Simulation summary

GaAl$_{2}$B$_{2}$P$_{4}$N (Imm2, orthorhombic) | r²SCAN | GaAl$_{2}$B$_{2}$N$_{5}$–GaAl$_{2}$B$_{2}$P$_{5}$ mixing energy (Imm2 endmembers as reference) 159.0 meV atom⁻¹